First-principles data

r²SCAN+D3(BJ) run on Bi₃SbSe₃Te₃ [Cm], point defect Hf_Bi (site 2 of 3), 1 in every 9 substituted finished: substitution energy = -1.9 eV